{"compound": "Ga4Mg7Sr3", "space_group": "C2/m, no. 12", "method": "r2SCAN", "bulk modulus K [GPa]": 39}